With DFT (r2SCAN), we obtain for a Zn atom (bonded to 5 O at 1.91 to 2.45 Å) in amorphous Ga-Zn oxide (Ga:Zn = 5:1) (defect-free, quenched sample 3) (remark: such values missed their lab check; a learned potential made the glass) a quadrupole coupling C_Q of ⁶⁷Zn of 18.6 MHz and a field-gradient asymmetry η of 0.82.
Calculations on a Zn atom (bonded to 5 O at 2.00 to 2.14 Å) in amorphous In-Ga-Zn oxide (In:Ga:Zn = 2:1:3) (defect-free, quenched sample 7) with HSE06 on r2SCAN geometries (remark: such values missed their lab check; a learned potential made the glass) yield a quadrupole coupling C_Q of ⁶⁷Zn of 7.8 MHz.
Calculations on a Zn atom (bonded to 4 O; 3.65 Å from the defect) at an O vacancy (charge +2; the missing O was bonded to 3 Ga; nearest metals Ga at 1.9 Å, Ga at 2.1 Å, Ga at 2.4 Å, Ga at 3.3 Å and Ga at 3.3 Å) in amorphous 1:3:2 indium-gallium-zinc oxide with HSE06 on r2SCAN geometries (remark: such values missed their lab check; a learned potential made the glass; includes a lasting rearrangement of the glass) yield a quadrupole coupling C_Q of ⁶⁷Zn of 20.0 MHz.
With LAK on r2SCAN geometries, we obtain for a Zn atom (bonded to 4 O; 2.84 Å from the defect) at an O vacancy with one H 3.4 Å away (charge -1; as H on metal; the missing O was bonded to 1 Ga and 3 Zn; the metals nearest to the vacant site are Zn at 1.5 Å, Ga at 1.6 Å, Zn at 2.8 Å, Zn at 3.3 Å and Zn at 3.4 Å) in amorphous In-Ga-Zn oxide (In:Ga:Zn = 1:1:2) (remark: such values missed their lab check; a learned potential made the glass; metals trap two of the electrons, and in HSE06 such forms are almost never as stable as charge +1) a quadrupole coupling C_Q of ⁶⁷Zn of 18.8 MHz.
With DFT (r2SCAN), we obtain for a Zn atom (bonded to 4 O; 4.00 Å from the defect) at interstitial H (charge -1; as H on metal; nearest metals Zn at 1.6 Å, Zn at 1.7 Å, Zn at 2.7 Å, Zn at 2.9 Å and Zn at 3.0 Å) in amorphous ternary oxide containing gallium and zinc in a mole ratio of 1 to 5 (remark: such values missed their lab check; a learned potential made the glass; usually not the lowest form at this charge; includes a lasting rearrangement of the glass) a quadrupole coupling C_Q of ⁶⁷Zn of -24.7 MHz and a field-gradient asymmetry η of 0.81.
With HSE06 on r2SCAN geometries, we obtain for a Zn atom (bonded to 4 O; 3.35 Å from the defect) at interstitial H (charge -1; as a hydroxyl; nearest metals Zn at 2.2 Å, Zn at 2.4 Å, Zn at 2.5 Å, Zn at 2.5 Å and Zn at 2.6 Å) in amorphous ternary oxide containing indium and zinc in a mole ratio of 1 to 3 (remark: such values missed their lab check; a learned potential made the glass; it may ionize in a larger cell; metals trap two of the electrons, and in HSE06 such forms are almost never as stable as charge +1) a quadrupole coupling C_Q of ⁶⁷Zn of 13.9 MHz.
With DFT (r2SCAN), we obtain for a Zn atom (bonded to 4 O; 2.75 Å from the defect) at an O vacancy (charge +2; the missing O was bonded to 1 In and 3 Zn; nearest metals Zn at 2.4 Å, Zn at 2.5 Å, Zn at 2.7 Å, Zn at 3.1 Å and In at 3.1 Å) in amorphous ternary oxide containing indium and zinc in a mole ratio of 1 to 5 (remark: such values missed their lab check; a learned potential made the glass; includes a lasting rearrangement of the glass; the sign means little, as η is near 1) a quadrupole coupling C_Q of ⁶⁷Zn of -31.7 MHz and a field-gradient asymmetry η of 0.90.
With DFT (r2SCAN), we obtain for a Zn atom (bonded to 4 O at 1.90 to 2.02 Å) in amorphous ternary oxide containing gallium and zinc in a mole ratio of 1 to 2 (no defects, quench #6) (remark: such values missed their lab check; a learned potential made the glass) a quadrupole coupling C_Q of ⁶⁷Zn of 30.5 MHz and a field-gradient asymmetry η of 0.35.
With DFT (r2SCAN), we obtain for a Zn atom (neighbours O at 1.98, 1.99, 2.07 and 2.30 Å; H at 1.65 Å; nearest metal Zn at 2.61 Å; 1.65 Å from the defect) at interstitial H (charge -1; as H on metal; nearest metals Zn at 1.7 Å, Zn at 1.7 Å, Ga at 2.9 Å, Zn at 3.1 Å and Ga at 3.4 Å) in amorphous In-Ga-Zn oxide (In:Ga:Zn = 1:3:6) (remark: such values missed their lab check; a learned potential made the glass; usually not the lowest form at this charge) a quadrupole coupling C_Q of ⁶⁷Zn of -16.9 MHz and a field-gradient asymmetry η of 0.73.
With DFT (r2SCAN), we obtain for a Zn atom (bonded to 5 O at 1.93 to 2.30 Å) in amorphous 1:2:1 indium-gallium-zinc oxide (no defects, quench #7) (remark: such values missed their lab check; a learned potential made the glass) a quadrupole coupling C_Q of ⁶⁷Zn of 20.9 MHz and a field-gradient asymmetry η of 0.53.
With DFT (r2SCAN), we obtain for a Zn atom (bonded to 5 O; 3.39 Å from the defect) at an O vacancy (charge +2; the missing O was bonded to 4 Zn; nearest metals Zn at 2.3 Å, Zn at 2.4 Å, Zn at 2.4 Å, Zn at 3.3 Å and Zn at 3.4 Å) in am-InGaZnO₄ (remark: such values missed their lab check; a learned potential made the glass; the sign means little, as η is near 1) a quadrupole coupling C_Q of ⁶⁷Zn of -13.5 MHz and a field-gradient asymmetry η of 0.91.
With DFT (r2SCAN), we obtain for a Zn atom (neighbours O at 1.93, 1.94 and 1.95 Å; H at 1.65 Å; nearest metal In at 2.91 Å; 1.65 Å from the defect) at an O vacancy holding two H (charge +2; as one H on metal and a hydroxyl; the missing O was bonded to 2 In and 1 Zn; nearest metals Zn at 1.9 Å, In at 2.0 Å, In at 2.0 Å, In at 3.2 Å and Zn at 3.9 Å) in amorphous ternary oxide containing indium and zinc in a mole ratio of 1 to 2 (remark: such values missed their lab check; a learned potential made the glass) a quadrupole coupling C_Q of ⁶⁷Zn of 10.2 MHz and a field-gradient asymmetry η of 0.48.